At the r2SCAN+rVV10 level, CdTl2GeSe4 (I-42m, no. 121) shows a bulk modulus B of 32 GPa.
According to r²SCAN, Bi3YO6 (R-3, no. 148) has a bulk modulus B of 54 GPa.
According to r²SCAN, Ti4BN3 (C2/m, no. 12) has a bulk modulus B of 266 GPa.
According to r2SCAN+rVV10, Mg2In2S5 (P-3m1) has a bulk modulus B of 43 GPa.
According to r2SCAN+rVV10, Au6InAl2 (C2/c) has a bulk modulus B of 115 GPa.
At the r2SCAN+rVV10 level, Hg2CuBSe4 (I-4, no. 82) shows a bulk modulus B of 71 GPa.
According to r²SCAN, UBaO4 (Pbcm, no. 57) has a bulk modulus B of 100 GPa.
According to r²SCAN, NbTi4C3N2 (R-3m, no. 166) has a bulk modulus B of 285 GPa.
At the r²SCAN level, RbCu2(SO4)2(OH)·H2O (Cm, no. 8) shows a bulk modulus B of 42 GPa.
At the r²SCAN level, Mg3Rh3Ga (Cmmm) shows a bulk modulus B of 106 GPa.
At the r²SCAN level, Cs2S2O6 (P63mc, no. 186) shows a bulk modulus B of 15 GPa. In experiments on Cs2S2O6 (hexagonal), the bulk modulus is 14.97 GPa (293 K, adiabatic, Hill average of single-crystal constants, optical).
At the r²SCAN level, NiMo2WB3 (Cmcm, no. 63) shows a bulk modulus B of 329 GPa.
At the r²SCAN level, Cr2CeB6 (Immm, no. 71) shows a bulk modulus B of 249 GPa.
According to r²SCAN, ZnMg3Li (R3m, no. 160) has a bulk modulus B of 41 GPa.
At the r²SCAN level, alpha-ZnP2O6 (C2/c, no. 15) shows a bulk modulus B of 87 GPa.
According to r²SCAN, Th2HTe3 (Pnma, no. 62) has a bulk modulus B of 69 GPa.
According to r2SCAN+U+rVV10, Cu2RuO5 (I4mm) has a bulk modulus B of 41 GPa.
At the LDA level, Ir3YB2 (P6/mmm, no. 191) shows a bulk modulus B of 280 GPa.
At the GGA-PBEsol level, V2GeN (P63/mmc, no. 194) shows a bulk modulus B of 210 GPa.
At the r²SCAN level, Ga3Ta (I4/mmm, no. 139) shows a bulk modulus B of 143 GPa.
At the r²SCAN level, SnRh2As (P21/c, no. 14) shows a bulk modulus B of 161 GPa.
At the r²SCAN level, double perovskite IrLuSr2O6 shows a bulk modulus B of 158 GPa.
At the r²SCAN level, SmMnSi2 (Cmcm) shows a bulk modulus B of 89 GPa.
At the r²SCAN level, Co5Fe2 (C2/m, no. 12) shows a bulk modulus B of 200 GPa.